formula  space group  case  method  remark  result
outward diffusion of hydrogen at the ferromagnetic Co(0001) surface  -  at 14.7 H nm⁻² (7 in the cell), for the most weakly bound atom with the others left on the surface: lowest-energy site down to 2.15 Å → lowest-energy surface site, tunneling ignored  BEEF-vdW + harmonic transition-state theory on rescaled rev-vdW-DF2 geometries and vibrations  not checked against measurements; the saddle leads to a state with another adatom moved  decimal logarithm of the rate constant k in reciprocal seconds at 200 °C 10.4; decimal logarithm of the rate constant k in reciprocal seconds at 300 °C 10.9; decimal logarithm of the rate constant k in reciprocal seconds at 400 °C 11.2
rutile O2Sn  P42/mnm  Sc incorporated on the Sn sublattice (ScSn), charge +1, spin 1, about C2v symmetry, nucleus: Sn with 6 O at 2.06 to 2.08 Å, 3.61 Å from the atom with the most spin, mean of 4 alike  r²SCAN on HSE06 geometries  -  N↑ − N↓ in the atom's Voronoi cell -0.001 electrons
six-coordinate site of α-AlF3(01-12)  -  ligand transfer F* + SiHCl(CH3)2 → H* + SiFCl(CH3)2, which hands H to a top Al atom (originally bonded to 6 F), 1.92 nm^2 surface supercell  r²SCAN+rVV10  -  hydrogen-aluminum distance in the transition-state geometry, for the bond that forms 1.67 Å; silicon-fluorine distance in the transition-state geometry, for the bond that forms 1.98 Å; silicon-hydrogen distance in the transition-state geometry, for the bond that breaks 1.71 Å; fluorine-aluminum distance in the transition-state geometry, for the bond that breaks 3.23 Å; lower bound on ν‡, the imaginary frequency at the saddle point 64 cm-1
AlCl2(ads) → AlCl(ads) + Cl(ads) on Al/Cu-terminated θ-CuAl2(101)  -  -  harmonic transition-state theory on r²SCAN+rVV10//rev-vdW-DF2  the same calculation in rev-vdW-DF2 missed its lab check on barriers  log10(k_1/s⁻¹), forward step, T = 200 °C 9.6; log10(k_1/s⁻¹), forward step, T = 300 °C 10.1; log10(k_1/s⁻¹), forward step, T = 400 °C 10.4; log₁₀(k_−1/s⁻¹), reverse step, per site with θ = 1 for each reacting adsorbate, T = 300 °C 8.3
amorphous In-Ga oxide (In:Ga = 2:1)  -  O atom (bonded to 2 In and 2 Ga; 2.91 Å from the defect) at an O vacancy holding one H (charge -1; as H on metal; the missing O was bonded to 1 In and 2 Ga; nearest metals Ga at 1.7 Å, Ga at 1.9 Å, In at 1.9 Å, In at 3.2 Å and In at 3.3 Å)  r²SCAN  not checked against measurements; a learned potential made the glass; it may ionize in a larger cell; metals trap two of the electrons, and in HSE06 such forms are almost never as stable as charge +1; without the cell's charged background, about 0.2 eV higher per unit of positive charge; with the core hole its sign may differ  initial-state ΔBE(O 1s) vs. the O mean in the defect-free film 0.05 eV; defect-induced initial-state shift in the O 1s binding energy of the same atom -0.09 eV
Cl/NH-terminated β-Si3N4(0001) (6.0 Cl/nm², 6.0 NH/nm²)  -  etch step (*N)2(*NH)SiCl + HCl(g) → (*N)(*NH)SiCl2 + *NH (HCl breaking the Si-N back bond (to *N)), supercell cross-section 1.50 nm²  r²SCAN+rVV10  the saddle covers only a later part of the step; the saddle may be that of another motion; charges from the smooth valence density  overall Bader (AIM) charge on the atoms of gas-phase origin at the TS geometry -0.28 e
HfO2 on In3GaZn2O8 (both amorphous)  -  O atom (bonded to 1 Zn at 1.98 Å and 3 Hf at 2.06 to 2.55 Å; 2.1 Å from the defect's centre; 1.8 Å into the amorphous HfO2 from the interface) at an O vacancy (charge 0; 0.1 Å into the amorphous HfO2 from the interface) in a stack  PBEsol ΔSCF on HSE06 geometries  atoms' shifts narrowly missed their lab check; one small model of the interface  O 1s chemical shift from the average binding energy in the bulk-like region of the amorphous HfO2 in the absence of the defect 0.20 eV; ΔE_init(O 1s) relative to the mean binding energy inside defect-free a-HfO2 0.53 eV; O 1s CLS, screening part (ref. mean line inside defect-free a-HfO2) -0.33 eV
monoclinic O2Zr  P21/c  C-Ta pair (CO–TaZr), S = 1/2 center of charge 0 and roughly C1 symmetry, on the O site coordinated by 4 Zr at 2.21 Å on average  PBEsol on HSE06 geometries  this charge is never the stable one  integrated spin density summed over all C sites 0.63 electrons; integrated spin density summed over all O sites 0.25 electrons; integrated spin density summed over all Ta sites 0.00 electrons; integrated spin density summed over all Zr sites 0.12 electrons
ZrO2:(Sc,W) in the polar Pca2₁ phase, on 6.25% and 3.12% of cation sites respectively  -  cell relaxed to zero stress, single Zr29Sc2WO64 SQS, lowest-energy polarization inversion path found with no imposed uniformity, 32 f.u.  LDA  not checked against measurements  energy barrier for polarization reversal 31.3 meV per formula unit
bare (110) face of InP  -  reaction In(CH3)3(g) → In(CH3)2* + CH3* (dissociative adsorption; In(CH3)2 goes to the P atom and CH3 to the In atom) at two bonded surface atoms (bare In and bare P), slab area 1.47 nm² per cell  transition-state theory on RPBE//r²SCAN+rVV10  r2SCAN+rVV10 missed its lab check on barriers; a barrierless path may exist; a lower path may exist; other bonds change too  log10 of the barrier-crossing rate in s⁻¹ per vacant site from the gas phase at 550 °C and 1 Torr -1.8; log10 of the barrier-crossing rate in s⁻¹ per vacant site from the gas phase at 700 °C and 1 Torr -1.4
substitutional antimony on an tungsten site in a-W50Si20N30  -  arithmetic mean over sites  PBEsol on r²SCAN geometries  not checked against measurements; a learned potential made the glass  substitution energy relative to bulk Sb and bulk W 1.87 eV
HfO2:(Mg,Nb) in the polar Pca2₁ phase, on 3.12% and 6.25% of cation sites respectively  -  zero stress, single Hf29Nb2MgO64 SQS, homogeneous polarization switching via the tetragonal phase  GGA-PBEsol  not checked against measurements  energy barrier for polarization reversal 67.0 meV per formula unit; energy offset of the reversed-polarization state from the starting state, without dopant migration -1.1 meV per formula unit; half of the polarisation reversal 2P_s along the c-axis 54.4 μC/cm2